{"compound": "CuFeO5P", "space_group": "Pnma, orthorhombic", "method": "r2SCAN+U", "max. atomic moment [μ_B]": 3.94, "saturation magnetization [T]": 0.00, "energetic preference for ferromagnetism over the lowest-lying alternative ordering [meV per magnetic atom]": -59}
{"compound": "AlZnAsSe", "space_group": "R3m, rhombohedral", "method": "DD-RSH-CAM with spin-orbit coupling", "calculated energy band gap [eV]": 2.73}
{"compound": "Sn2GaGd", "space_group": "P4/mmm, tetragonal", "method": "r2SCAN meta-GGA", "modulus of elasticity in shear [GPa]": 33, "modulus of elasticity in tension [GPa]": 86}
{"compound": "gadolinium orthogallate", "space_group": "Pnma, orthorhombic", "method": "r2SCAN meta-GGA", "mean linear thermal expansion coefficient at room temperature within the full quasi-harmonic approximation (r2SCAN) [×10⁻⁶ K⁻¹]": 8.4, "degree of cancellation of the positive thermal expansivity contribution by negative-γ phonon modes at room temperature (r2SCAN meta-GGA) [%]": 0.00}